* TaMo (Cmmm), (100) surface, 11.2 Å film: PBEsol mean nearest-neighbour distance 2.677 angstrom, slab thickness between the outermost nuclei 9.469 angstrom, minimum nearest-neighbour distance 2.607 angstrom
* cubic ditantalum silicide (Fm3̄m, no. 225), V_{Si}⁰ defect, 24-atom cell: r2SCAN electronic density of states near the Fermi level (within about 0.4 eV) 0.598 states/eV per atom
* orthorhombic chromium(III) tantalate(010) (Cmmm, no. 65), 13.1 Å film: PBEsol mean nearest-neighbour distance 1.940 angstrom, slab thickness between the outermost nuclei 12.42 angstrom, minimum nearest-neighbour distance 1.891 angstrom
* monoclinic In₃PAsSb (Cm, no. 8): PET-OMAD-S (machine-learned potential) G_H 24.12 GPa, Hill-averaged Young's modulus 62.72 GPa, Hill-averaged Poisson ratio 0.300, calculated Vickers hardness (empirical relation) 3.643 GPa, speed of sound (longitudinal, polycrystalline) 3.942 km/s, aggregate shear-wave velocity V_S 2.107 km/s
* rhombohedral AuInSe₂(112̄0) (R3m, no. 160), 8.6 Å film: PBEsol E_surf 0.15 J/m²
* cubic ordered In₀.₂₅Ga₀.₇₅Sb (P4̄3m, no. 215), Cd_{Ga} defect, 1 in 12: r2SCAN (remark: doubtful) substitutional energy 0.44 eV
* hexagonal WSSe (P6̄m2, no. 187), V_{S}⁰ defect (site 1 of 2), 48-atom cell, from the pure elements: PET-OMat-S+D3(BJ) (machine-learned potential) formation energy E_f 3.83 eV
* berndtite (stannic sulfide) (P3̄m1, no. 164): PBE+D3(BJ) electron band mass 0.38 m0